First-principles data

Task: estimate the RPBE on r2SCAN geometries result for one impact of a neutral 25 eV Ar atom on freestanding monolayer h-BN (incident along the normal, aimed at a point 0.1 Å from the highest B atom, on a line that passes 0.10 Å from B at the top and 1.38 Å from N at the top, slab at 0 K, at the moment of the greatest force on the projectile) (remark: not checked against measurements; one trajectory, not a mean).
Answer: system potential energy measured from that of the unperturbed target and the free projectile 13.74 eV